Computed values

shorted FeCAP made of (001)-oriented Pca21 ZrO2 and W(110) electrodes, 8 cation planes thick, bcc W strained to fit the film, abrupt single-domain model, polarization counted from cubic fluorite, with 1 O added for each outermost cation at its top interface, polarized toward the top interface
functional: PBEsol on r2SCAN+rVV10 geometries
remark: not checked against measurements; includes any change in the interface's reconstruction
energy change from the stoichiometric interface (relative to O2 at 0 K, uncorrected): -3.87 eV per O added

MFM capacitor at V = 0 (film: Pca21 Hf0.5Zr0.5O2 (001), both electrodes: IrO2 (100) with O termination), 8 cation planes thick, ordered alloy, rutile IrO2 strained to fit the film, abrupt single-domain model, polarization counted from cubic fluorite, with 1 O added for each outermost cation at its top interface, polarized away from the top interface
functional: PBEsol with a finer k-mesh on r2SCAN+rVV10 geometries
remark: not checked against measurements; the film became distorted at an interface; the reference film became distorted at an interface; includes any change in the interface's reconstruction
energy change from the stoichiometric interface (relative to O2 at 0 K, uncorrected): 0.54 eV per O added

shorted FeCAP made of (111)-oriented Pca21 HfO2 and Ru(0001) electrodes, 6 cation planes thick, hcp Ru strained to fit the film, abrupt single-domain model, polarization counted from cubic fluorite, with 1 O added for each outermost cation at its top interface, polarized toward the top interface
functional: RPBE on r2SCAN+rVV10 geometries
remark: not checked against measurements; includes any change in the interface's reconstruction
energy change from the stoichiometric interface (relative to O2 at 0 K, uncorrected): -2.16 eV per O added